* ZrSnS4 (P2_1, monoclinic): DFT-PBEsol effective mass of electrons 0.85 m_0
* Sr2SnS3 (C2/c, monoclinic): HISS effective mass of electrons 0.27 m_0
* SrPb2Zr3F18 (Immm, orthorhombic): DFT-r2SCAN (remark: doubtful) effective mass of electrons 2.14 m_0
* Ga2Al5N7 (C2/m, monoclinic): DFT-r2SCAN effective mass of electrons 0.42 m_0
* BaHfS3 (barium hafnium sulfide) (R-3c, rhombohedral): DFT-r2SCAN effective mass of electrons 0.33 m_0
* RbAlS2 (C2/c, monoclinic): TPSS effective mass of electrons 0.35 m_0
* NaHgPS4 (I-4): DFT (LDA) effective mass of electrons 0.39 m_0
* ordered InTe0.5S0.5 (R3m, rhombohedral), isolated sheet, 2-layer stack: rVV10 effective mass of electrons 0.15 m_0
* ScSbO4 (P21/c): DFT (LDA) effective mass of electrons 0.45 m_0
* SnZnSSe (R3m, rhombohedral), isolated sheet, 3-layer stack: DFT (LDA) (remark: doubtful) effective mass of electrons 0.44 m_0
* Cs2SrGe2Se4 (C2/m, monoclinic): revTPSS effective mass of electrons 0.33 m_0
* ordered Mg0.5Cd0.5S0.25Te0.75 (Cm, monoclinic): DFT-r2SCAN effective mass of electrons 0.18 m_0
* ordered Hf0.25Zr0.75S2 (P2/m, monoclinic), isolated sheet, 2-layer stack: HSE03 (remark: doubtful: the result may have an error that comes from the set-up or the analysis) effective mass of electrons 0.49 m_0
* LaH2I (P-3m1, trigonal): HSE06+D3 effective mass of electrons 0.82 m_0
* CdAlSbS (R3m): DFT-r2SCAN effective mass of electrons 0.16 m_0
* ordered SnS0.4Se1.6 (C2/m, monoclinic), isolated sheet, 2-layer stack: r2SCAN+D3(BJ) (remark: doubtful) effective mass of electrons 0.33 m_0
* ordered In0.125Ga0.375Al0.5Sb0.5As0.5 (P1, triclinic): DFT-r2SCAN effective mass of electrons 0.09 m_0
* Cu2TeCl6 (R-3, rhombohedral): r2SCAN+D3(BJ) effective mass of electrons 0.87 m_0
* BaSrInGaO5 (Cm, monoclinic): DFT-r2SCAN effective mass of electrons 0.30 m_0
* Cd2HfSnO6 (P21/c): DFT-r2SCAN effective mass of electrons 0.28 m_0
* CaOBr (C2/m), sheet, 3 layers: HSE06+D3 (remark: doubtful) effective mass of electrons 0.84 m_0
* Na5AuBr3Cl (Cm, monoclinic): SOGGA (remark: doubtful) effective mass of electrons 0.63 m_0
* Mg2PbF6 (P-31m, trigonal): MS1 (remark: doubtful) effective mass of electrons 0.71 m_0
* BaGeAs2 (I-42d, tetragonal): DFT-r2SCAN effective mass of electrons 0.33 m_0
* PbSnSSe (Cm, monoclinic): vdW-DF2 (remark: doubtful: the gap is so narrow that the bands may be inverted) effective mass of electrons 0.16 m_0
* Al5GaSi6P6 (Cm, monoclinic): DFT-r2SCAN (remark: doubtful) effective mass of electrons 0.32 m_0
* α-calcium hydride: DFT-PBEsol effective mass of electrons 0.70 m_0
* Y2STeSe (Cm): rev-vdW-DF2 (remark: doubtful) effective mass of electrons 0.60 m_0
* Rb2InGaAs2O (Cm, monoclinic): DFT-PBEsol effective mass of electrons 0.14 m_0
* AcLaTl2Se4 (P2/m): DFT-r2SCAN (remark: doubtful) effective mass of electrons 1.04 m_0
* ordered RbCl0.8I0.2 (I4/mmm, tetragonal): DFT-PBEsol effective mass of electrons 0.41 m_0
* Zn3Si2GeC3S3 (P31m, trigonal): DFT-PBEsol effective mass of electrons 0.37 m_0